DFT results

At the r²SCAN+rVV10 level, Pb4Sn4S4Te3Se (Cm) (remark: doubtful: it includes the strain energy of another functional's geometry) shows an excess enthalpy over a mechanical mixture of R-3m PbSnSSe and R-3m PbSnSTe of 6.118 meV atom⁻¹.